First-principles data

Formula, Symmetry, System, Theory, Remark, Result
ordered Hf0.5Zr0.5O2, "Pc, monoclinic", "substitutional Mg on the Hf site next to the H interstitial, spin state with total moment 1 μB for defect charge 0 and 0 μB for defect charge -1, metastable form of the defect at charge 0", DD-r2SCAN, "one charge is never the lowest (negative U); the host also self-traps holes; from an extrapolated curve; such barriers missed their lab check, and real ones can be far lower", classical capture barrier from the configuration-coordinate curves (hole capture at charge -1) 0.01 eV; Marcus capture barrier (hole capture at charge -1) 0.04 eV
cubic C, "Fd-3m, cubic", "substitutional Be dopant next to a substitutional Ge dopant, charge -1, spin 1/2, about C3v symmetry, nucleus: C with 3 C at 1.51 to 1.53 Å and 1 Be at 1.61 Å, 2.52 Å from the atom with the most spin, mean of 3 alike", DD-PBE0 on HSE06 geometries, -, isotropic ¹³C hyperfine coupling a 19.4 MHz; axial ¹³C hyperfine coupling b (A∥ = a + 2b) 8.11 MHz; net spin on the atom (in its Voronoi cell) 0.065 electrons
cubic Rh, "Fm-3m, cubic", "(111) cleavage through a layer of substitutional Sc on Rh sites, 1 Sc per 4 primitive in-plane unit cells (planar density 4.0 × 10¹⁴ cm⁻²), electrically neutral cell, fracture plane between layers initially 2.19 Å apart", r2SCAN+rVV10 on r2SCAN geometries, not checked against measurements; r2SCAN probably overstates the clean faces' magnetism, "change in the rigid work of separation per Sc atom (from the pure crystal's) -0.18 eV; peak traction (in rigid separation, estimated at r2SCAN's peak opening) 34.6 GPa; relative change in the peak traction (from the pure crystal's, estimated at r2SCAN's peak opening) -6.7 %"
a-In–Ga–Zn–O with cation ratio In:Ga:Zn = 1:4:1, -, "O atom (bonded to 1 In and 2 Ga at 1.85 to 2.14 Å), no defects, quench #6", r2SCAN with semicore states, such values missed their lab check; a learned potential made the glass, quadrupole coupling C_Q of ¹⁷O 5.15 MHz